Simulation summary

Task: estimate the HSE06 on r²SCAN+rVV10 geometries result for a free-standing (010) film of 4 cation layers cut from polar orthorhombic (Pca21) HfO2 (polar axis c, in-plane lattice relaxed, with areas as cut, bare) (remark: this method missed its lab check; the k-mesh can miss a band edge).
Answer: ionisation energy (from the bulk band edge, mean of both faces) 8.75 eV

Task: estimate the PW6B95-D3(BJ)//ωB97X-D3(BJ) result for the gas-phase ligand exchange SiH2I2 + SiH2Cl2 → SiH2ClI + SiH2ClI (remark: not checked against measurements).
Answer: activation enthalpy at 298 K (from separated reactants, singlet path) 133.3 kJ/mol